Calculated properties

Calculations on Au1 Ga1 Mn1 (P-62m, No. 189) with r²SCAN yield a crystallographic density D_x of 10.74 g/cm^3, an energy relative to competing phases of 3 meV per atom, a cohesive energy E_c of 3.44 eV per atom and a density of states at the Fermi energy of 0.24 per eV per atom. With r²SCAN, we obtain for Ca2 Ir3 Si1 (P6_3/mmc, No. 194) a crystallographic density D_x of 11.08 g/cm^3, an energy relative to competing phases of 98 meV per atom and a density of states at the Fermi energy of 0.71 per eV per atom. With r²SCAN, we obtain for Hf2SnN MAX phase (P6_3/mmc, No. 194) a crystallographic density D_x of 12.24 g/cm^3, a cohesive energy E_c of 6.28 eV per atom and a density of states at the Fermi energy of 0.37 per eV per atom. Calculations on Al1 Co1 Sb2 Se6 (P2_1/m, No. 11) with r2SCAN+rVV10 yield a crystallographic density D_x of 5.87 g/cm^3, an energy relative to competing phases of 21 meV per atom and a cohesive energy E_c of 3.52 eV per atom. With r²SCAN, we obtain for Zr2N2Se (P63/mmc) a crystallographic density D_x of 6.27 g/cm^3, an energy relative to competing phases of -155 meV per atom and a cohesive energy E_c of 6.59 eV per atom. Calculations on La3Sn2Si (C2/c) with r²SCAN yield a crystallographic density D_x of 6.25 g/cm^3, an energy relative to competing phases of 44 meV per atom, a cohesive energy E_c of 4.67 eV per atom and a density of states at the Fermi energy of 0.73 per eV per atom. Calculations on Be4 N4 W1 (R3m, No. 160) with GGA-PBE yield a crystallographic density D_x of 6.52 g/cm^3, an energy relative to competing phases of -14 meV per atom and a cohesive energy E_c of 5.84 eV per atom. Calculations on Ba2 O6 W1 Zn1 (Fm-3m, No. 225) with r²SCAN yield a crystallographic density D_x of 7.67 g/cm^3, an energy relative to competing phases of -17 meV per atom and a cohesive energy E_c of 5.76 eV per atom.